DFT results

crystal & case & theory & remark & AR [fΩ m²] & mean electron reflection probability [%] & ballistic Landauer conductance per unit area [×10¹⁵ S/m²] \\
\hline
(33-64) twin GB in TaN (WC prototype) & - & PBEsol + Landauer transport & the same calculation in r2SCAN missed its lab check on pure metals' clean boundaries; a lower structure may exist; sensitive to the cell, as the crystal has few channels & 52.4 & 68.8 & 0.01311 \\
Σ83 (119)[1-10] symmetric tilt grain boundary in rock-salt TaC & - & r²SCAN + Landauer transport & this method missed its lab check on pure metals' clean boundaries; may not be converged & 1.77 & 63.3 & 0.3573 \\
metal-to-metal interface of bcc Mo(001) with an interfacial N dose of 6.7 × 10¹⁴ at/cm² & from bottom to top, no twist between close-packed directions & LAK + Landauer transport & the same calculation in r2SCAN missed its lab check on sharp joins of pure metals; an idealized interface & 1.36 & 62.2 & 0.4563 \\
the Σ17 (223) twin boundary in B20 CoSi & - & r²SCAN + Landauer transport & this method missed its lab check on pure metals' clean boundaries; a lower structure may exist; sensitive to the cell, as the crystal has few channels; may not be converged & 49.5 & 76.9 & 0.01552 \\
fault into which the 1/2[1 -1 1] APB on (2 3 1) relaxes in CsCl-type OsAl (final fault vector about [0.65 -0.62 0.57]) & - & PBEsol + SOC + Landauer transport & the same calculation in r2SCAN missed its lab check on pure metals' clean boundaries; it slid to another displacement vector as it relaxed & 1.39 & 63.4 & 0.4564 \\